First-principles data

- W2SSe3 [Pmn21]: GFN1-xTB (tight binding) volume 18.3 Å³/atom